We ran PBEsol on the $\mathrm{Pb_{In}}$ defect in InAl$_{5}$N$_{5}$As (space group P3m1) (substituted fraction x = 1/4) and found that its lattice constant a is 3.273 Å, its lattice constant c is 16.66 Å, its mean distance from the doped site to its 4 nearest neighbours is 2.386 Å and its change in volume per atom is 0.673 %.
When Zr$_{3}$Al$_{2}$O (space group P4$_{1}$32) is calculated with PBEsol, the lowest optical phonon at the zone centre (negative if imaginary) is 121.8 cm⁻¹.
When MnNiV2O7 (space group C2) is calculated with PET-OMat-S (machine-learned potential) (remark: not the ground state), the bulk modulus is 110 GPa.
When the Au$_{2}$AgInSb (11$\bar{2}$0) surface (space group P3m1) (6.4 Å thick) is calculated with HSE06, the computed band gap is 0.0 eV.
When a neutral Al vacancy in InGa3Al2As6 (space group P1) (36-atom cell, from the pure elements) is calculated with PBEsol, the formation energy is 3.6 eV.
We ran r²SCAN on the $\mathrm{As_{Ge}}$ defect in PdPtGe (space group P6$_{3}$mc) (substituted fraction x = 1/12) and found that its substitution energy is 0.5 eV.
We ran r²SCAN on GdNiAl (space group P-62m) and found that its magnetic moment is 2.5 μB/atom.
When ScMo$_{2}$In$_{4}$ (space group I4/mmm) is calculated with rVV10 (remark: doubtful: it includes the strain energy of another functional's geometry), the formation energy is 0.2 eV/atom.
We ran PBEsol on TiAl (titanium monoaluminide) (space group I4$_{1}$/amd) and found that its density of states within about 0.2 eV of the Fermi level is 0.590 states/eV per atom and its mean Fermi velocity is 2.749 10⁵ m/s.
When the monoclinic wolframite-type cupric tungstate (001) surface (5.0 Å thick) is calculated with AM05 (remark: not the ground state; doubtful: it includes the strain energy of another functional's geometry), the surface energy is 0.7 J/m2.
We ran SevenNet-0 (machine-learned potential) on SrNiCu$_{2}$Ga$_{4}$ (space group R$\bar{3}$m) and found that its formation energy is -0.3 eV/atom.
When CrZn$_{7}$Ir (space group Imm2) is calculated with SevenNet-0 (machine-learned potential), the volume is 14 Å³/atom.
We ran r²SCAN on the (110) surface of MoFe4 (space group I4/m) (4.5 Å film) (remark: doubtful) and found that its work function is 4.0 eV.
We ran HSE06+D3(BJ) on Ga8SeS7 (space group Cm) (remark: doubtful: it includes the strain energy of another functional's geometry) and found that its energy of mixing from GaSe and GaS in the P-6m2 structure is 4.071 meV/atom.
We ran r²SCAN on the In$_{2}$GaP$_{2}$As (010) surface (space group Cm) (8.2 Å thick) and found that its electron affinity is 3.8 eV.
We ran r²SCAN on Li substituting for Au in L10 AuCu (space group P4/mmm) (1 in 16) and found that its lattice constant a is 2.830 Å, its lattice constant c is 3.599 Å, its mean distance from the doped site to its 12 nearest neighbours is 2.709 Å and its change in volume per atom is -0.765 %.
When the $\mathrm{Mo_{V}}$ defect (12-fold site) in V$_{5}$Sb$_{4}$ (space group I4/m) (substituted fraction x = 1/15) is calculated with OFR2 (remark: doubtful: it includes the strain energy of another functional's geometry), the substitution energy is 0.0 eV.
We ran r2SCAN+rVV10 on LaAgInGa (space group F$\bar{4}$3m) and found that its formation energy is -0.4 eV/atom.
We ran r²SCAN on the $\mathrm{V_{Nb}}^{0}$ defect (site 3 of 5) in TaNb$_{5}$As$_{2}$P$_{4}$ (space group Cm) (36-site supercell, all Δμ = 0 relative to the elemental phases) and found that its formation energy is 4.8 eV.
When V$_{2}$Ir$_{3}$Zn (space group P4/mmm) is calculated with PBEsol, the formation energy is -0.4 eV/atom.
We ran r2SCAN+SOC on the (110) surface of WN (space group Pm-3m) (6.7 Å film) and found that its surface energy is 3.6 J/m2.
When Ba$_{3}$SnN (space group P6$_{3}$/mmc) is calculated with PBEsol (remark: without LO-TO splitting), the highest zone-center phonon is 423 cm-1.
When a (001) film of Cr$_{3}$Co (roughly 8 Å in thickness, corresponding to a {110} face of the cubic parent) is calculated with vdW-DF2 (remark: doubtful), the magnetic moment is 0.4 μB/atom.
When FeNi$_{3}$B$_{2}$ (space group C2) is calculated with r²SCAN, the density of states within about 0.4 eV of the Fermi level is 0.571 states/eV per atom, the spin polarisation near the Fermi level is -31.63 % and the largest spin moment on one atom is 2.480 μB.